Simulation summary

Calculations on Ga2ScN3 in Imm2 with PBEsol yield a polycrystalline shear modulus in the Voigt-Reuss-Hill approximation of 62.81 GPa, an isotropic Young's modulus in the Voigt–Reuss–Hill (VRH) scheme of 167.7 GPa, a polycrystalline Poisson's ratio ν (Hill average) of 0.335, a longitudinal sound velocity v_l (polycrystalline) of 7.048 km/s and a S-wave velocity of the polycrystalline material of 3.510 km/s.
With WC, we obtain for Ga4Se3STe2 in Cm (remark: doubtful: it includes the strain energy of another functional's geometry) a mixing energy relative to Ga2Se2Te and Ga2S2Te in the I41md structure of 0.008 meV/atom.
Calculations on InGaS3 in Cmc21 (-3% uniaxial strain along [100], other dimensions held) with r²SCAN+D3(BJ)-ATM yield a ΔE vs. the undeformed cell of 7.853 meV/atom and a uniaxial normal stress (compression negative) of -3.870 GPa.
Calculations on ZrSnNa2Te4 in P2/m with r2SCAN yield an E_form of -0.92 eV/atom.